Calculated properties

Calculations on a neutral Ba interstitial in BaSrZn2 in P4/mmm (32-atom cell, from the pure elements) with DFT-r2SCAN yield a defect formation energy of 1.48 eV.

With TM, we obtain for neutral interstitial Y (Y_i) in Y8CN3 in R-3m, #166 (48-atom host supercell, chemical potentials taken from the elemental phases) (remark: doubtful: it includes the strain energy of another functional's geometry) a defect formation energy of 3.99 eV.

With r²SCAN+SOC, we obtain for a neutral N vacancy in ScZr4N in P-1 (36-atom cell, from the pure elements) (remark: doubtful: it includes the strain energy of another functional's geometry) a defect formation energy of 4.03 eV.

With PET-MAD-S 1.6 (machine-learned potential), we obtain for a neutral As-on-In antisite (site 2 of 5) in In5GaAs3Sb3 in Cm (36-atom cell, from the pure elements) a defect formation energy of 1.41 eV.

Calculations on a neutral Ga-site vacancy (V_Ga) in NbMnCoGa in F-43m, #216 (32-atom host supercell, chemical potentials taken from the elemental phases) with SevenNet-l3i5 (machine-learned potential) yield a defect formation energy of 2.30 eV.

Calculations on a neutral S-site vacancy (V_S) (next to 1 Sn and 2 Zr) in Zr2Sn3S3Se7 in Cm, #8 (30-atom host supercell, chemical potentials taken from the elemental phases) with DFT (LDA) (remark: doubtful: it includes the strain energy of another functional's geometry) yield a defect formation energy of 1.82 eV.

With PET-OMat-S (machine-learned potential), we obtain for a neutral Ga vacancy in LiGaI4 in I-4 (48-atom cell, from the pure elements) a defect formation energy of 3.52 eV.

Calculations on a neutral Hf-on-Nb antisite (site 2 of 2) in HfNb2V3N6 in P3m1 (48-atom cell, from the pure elements) with DFT-PBEsol yield a defect formation energy of -0.59 eV.

Calculations on a neutral Co-site vacancy (V_Co) in CrCo2Ga in P4/mmm, #123 (32-atom host supercell, chemical potentials taken from the elemental phases) with DFT-HSE06 (remark: doubtful: it includes the strain energy of another functional's geometry) yield a defect formation energy of 1.14 eV.

With DFT-PBEsol, we obtain for a neutral Hg antisite on the Te site (Hg_Te) (site 4 of 6) in Cd3HgZn2Te6 in P3m1, #156 (36-atom host supercell, chemical potentials taken from the elemental phases) (remark: doubtful) a defect formation energy of 2.52 eV.

Calculations on a neutral Cu-on-Pt antisite in Pt2NiCu5 in Pbam (32-atom cell, from the pure elements) with DFT-r2SCAN yield a defect formation energy of 0.56 eV.

With rev-vdW-DF2, we obtain for a neutral Ge antisite on the Hf site (Ge_Hf) in ZrSi2-type HfGe2 (supercell of 30 atoms, under hafnium-rich conditions) (remark: doubtful: it includes the strain energy of another functional's geometry) a defect formation energy of 4.11 eV.

Calculations on a neutral S vacancy (site 4 of 4) in NbWS2Se2 in Cm (24-atom cell, from the pure elements) with DFT (LDA) (remark: doubtful: it includes the strain energy of another functional's geometry) yield a defect formation energy of 4.12 eV.

With DFT-r2SCAN, we obtain for a neutral In-site vacancy (V_In) in Ni6In2N in Fm-3m, #225 (36-atom host supercell, chemical potentials taken from the elemental phases) a defect formation energy of 1.98 eV.

With N12, we obtain for a neutral Co-site vacancy (V_Co) in a sheet of CoPtSe4 (36-atom host supercell, chemical potentials taken from the elemental phases) a defect formation energy of 2.00 eV.

Calculations on a neutral Li interstitial in MgSc6HfN8 in C2/m (48-atom cell, from the pure elements) with DFT-HSE06 (remark: doubtful: it includes the strain energy of another functional's geometry) yield a defect formation energy of 2.40 eV.

With DFT-PBEsol, we obtain for a neutral Ti-site vacancy (V_Ti) in TiTaNbIr in F-43m, #216 (32-atom host supercell, chemical potentials taken from the elemental phases) a defect formation energy of 3.98 eV.

Calculations on a neutral O vacancy (next to 2 Ge and 1 Si) in SiGeO4 in Cmmm (24-atom cell, from the pure elements) with DFT-r2SCAN yield a defect formation energy of 5.16 eV.

With BEEF-vdW, we obtain for a neutral Ni-site vacancy (V_Ni) in SrNi2Ge in P63/mmc, #194 (32-atom host supercell, chemical potentials taken from the elemental phases) (remark: doubtful: it includes the strain energy of another functional's geometry) a defect formation energy of 0.47 eV.

With MACE-MPA-0 (machine-learned potential), we obtain for a neutral Ni-site vacancy (V_Ni) in BaIrNiAs2 in I-4m2, #119 (25-atom host supercell, chemical potentials taken from the elemental phases) a defect formation energy of 0.72 eV.

With DFT-PBEsol, we obtain for a neutral Te-site vacancy (V_Te) in Cs3TeO4F in P-43m, #215 (36-atom host supercell, chemical potentials taken from the elemental phases) a defect formation energy of 10.80 eV.

With DFT-r2SCAN, we obtain for a neutral Cd vacancy (site 4 of 5) in Cd5Zn3S8 in P3m1 (48-atom cell, from the pure elements) a defect formation energy of 4.35 eV.

Calculations on a neutral Sc antisite on the Sr site (Sc_Sr) in Sr2ScRuO6 in C2/m, #12 (30-atom host supercell, chemical potentials taken from the elemental phases) with DFT-r2SCAN (remark: not the ground state; doubtful) yield a defect formation energy of -0.27 eV.

Calculations on neutral interstitial F (F_i) in AgF in P63/mmc, #194 (supercell of 36 atoms, under fluorine-rich conditions) with r²SCAN+D4 yield a defect formation energy of -0.61 eV.